First-principles data

At the SG4 level, the (001) surface of La2Au [Pnma] (9.4 Å film) (remark: doubtful: it includes the strain energy of another functional's geometry) shows a surface energy of 0.91 J m-2.

According to HSE06, neutral V_N (site 2 of 5) in ZrTi3NbN5 [R3m] (vs. pure elements, 40 atoms/cell) (remark: doubtful: it includes the strain energy of another functional's geometry) has a defect formation enthalpy ΔHf of 2.65 eV.

According to PBEsol, the (010) surface of Sc5ZrSb6 [C2/m] (12.3 Å film) has a surface energy of 1.15 J m-2.

At the MVS level, NbMo2 [I4/mmm] shows a calculated bandgap of 0.00 eV.

At the r²SCAN level, NbIr [Pmma] shows a mean density of states in a window of roughly ±0.4 eV centred on EF of 0.820 states/eV per atom.

According to HSE06, a (110) film of Fe2CuAl3 (about 8 Å thick, with Ag for the outermost Cu) has a calculated bandgap of 0.00 eV.

At the PBEsol level, a neutral S-on-Ge antisite (site 1 of 4) in SnGe4S2Te3 [Cm] (30-atom cell) shows a mean outward NN displacement Δr around the defect of 0.042 angstrom and a largest host-atom relaxation distance of 0.267 angstrom.

According to HSE06, MgZn2SnSe4 [I-42m] has an effective mass of electrons of 0.37 m₀.

At the PET-MAD-S 1.6 (machine-learned potential) level, MgCd2S2Te [P3m1] shows a single-crystal elastic constant C44 of 14.85 GPa, an isotropic Poisson ratio (VRH) of 0.350, an isotropic aggregate VP of 4.046 km/s, a polycrystalline transverse sound velocity of 1.942 km/s and a θD from elastic constants of 215.2 K.

According to r2SCAN+SOC, the (010) surface of Ti2Mo3Si4 [P21/c] (13.2 Å film) has a workfunction of 4.02 eV.

According to r²SCAN, a (010) slab of Ba3SnCl2 (film thickness ~10 Å, plane indexed on the ordered lattice, Pb replacing the outermost Ba atoms) has a mean density of states in a window of roughly ±0.2 eV centred on EF of 0.286 states/eV per atom.

At the vdW-DF3-opt2 level, the (010) surface of Sr5CaO6 [C2/m] (10.8 Å film) (remark: doubtful: it includes the strain energy of another functional's geometry) shows a surface energy of 1.30 J m-2.

At the PBEsol level, a neutral Ti vacancy (13-fold site) in Ti6IrGe2 [P-62m] (27-atom cell) shows a mean density of states in a window of roughly ±0.4 eV centred on EF of 1.082 states/eV per atom.

According to HSE12s, BeZnCuGaS4 [I-4] has an atomic volume of 17.9 Å3/atom.

At the r²SCAN level, Ag4Cd2SnGeS8 [Pm] shows an effective mass of electrons of 0.15 m₀.

According to vdW-DF, Fe substituting for In in InSiTe3 [P-31m] (1 in 6) (remark: doubtful: the moment doesn't fit the electron count, so bands are partly filled on this k-mesh) has a total magnetization of the cell of 3.75 Bohr magnetons and a maximum atom-resolved spin moment of 3.183 Bohr magnetons.

According to r²SCAN, a neutral Ir vacancy in IrAg2Zn5 [C2/m] (32-atom cell) has a mean outward NN displacement Δr around the defect of -0.018 angstrom and a largest host-atom relaxation distance of 0.141 angstrom.

At the r²SCAN level, Si_Sb in Mo5Sb4 [I4/m] (1 of 12 replaced) shows a mean density of states in a window of roughly ±0.4 eV centred on EF of 0.542 states/eV per atom.

According to rev-vdW-DF2, Al2Te2BrI [P1] has an atomic volume of 35.5 Å3/atom.

According to TASK, neutral Cd_Te (next to 1 Cd and 3 Mg) in ordered Mg0.4Cd0.6Se0.6Te0.4 [Cm] (simulation box of 30 atoms) (remark: doubtful) has a total magnetization of the cell of 0.000 Bohr magnetons and a maximum atom-resolved spin moment of 0.000 Bohr magnetons.

According to PBEsol, In4Al2P3Sb2As [R3] has an atomic volume of 26.8 Å3/atom.

At the HSE06 level, a (001) slab of BaMgS2 (film thickness ~9 Å, plane indexed on the ordered lattice, Sr replacing the outermost Ba atoms) shows a calculated smallest valence-to-conduction band gap at the same k-point of 3.490 eV.

According to r²SCAN, Cu3BiSe4 [Pmn21] has a lattice parameter a of 8.031 angstrom, a unit cell dimension b of 6.900 angstrom, a unit-cell edge length c of 6.738 angstrom, a D_calc of 6.364 g/cc, an average nearest-neighbor distance ⟨dNN⟩ of 2.430 angstrom and a minimum distance between any two atoms of 2.369 angstrom.

At the PET-MAD-S 1.6 (machine-learned potential) level, neutral V_Se (site 2 of 4) in a sheet of Hf2TiSe4Te2 (vs. pure elements, 27 atoms/cell) shows a defect formation enthalpy ΔHf of 2.62 eV.

At the OFR2 level, Fe_Ni in Ti4NiC2 [Cmcm] (1 of 6 replaced) (remark: doubtful: it includes the strain energy of another functional's geometry) shows a substitution energy of 0.62 eV.

At the r²SCAN level, neutral V_B in MgRh2PdB [P4/mmm] (simulation box of 30 atoms) shows a mean density of states in a window of roughly ±0.4 eV centred on EF of 0.840 states/eV per atom.

According to r²SCAN, neutral V_Sc (12-fold site) in Sc8Te [P-62m] (simulation box of 27 atoms) has a mean density of states in a window of roughly ±0.4 eV centred on EF of 1.113 states/eV per atom.

According to SevenNet-l3i5 (machine-learned potential), Zn_Cu in Sc3Cu [Pnma] (1 of 8 replaced) has a substitution energy of -0.16 eV.

At the r²SCAN level, neutral V_W (site 1 of 3) in W7Mo5 [Cmmm] (simulation box of 24 atoms) shows a mean outward NN displacement Δr around the defect of -0.023 angstrom and a largest host-atom relaxation distance of 0.038 angstrom.

According to PBEsol, the BeZn2Te3(11-20) surface [P3m1] (4.2 Å slab) has an E_vac − E_VBM of 5.49 eV.

According to r2SCAN+rVV10+SOC, neutral Sb_As in ordered Hf0.5Zr0.5Sb0.5As0.5 [P6_3mc] (simulation box of 32 atoms) has a mean density of states in a window of roughly ±0.4 eV centred on EF of 0.297 states/eV per atom.

At the PBEsol level, Ce substituting for Ba in cubic perovskite BaMoO3 [Pm-3m] (25% Ce) shows a lattice parameter a of 3.998 angstrom, an average distance from the dopant site to its 12 nearest neighbors of 2.768 angstrom and a volume change per atom of -1.337 %.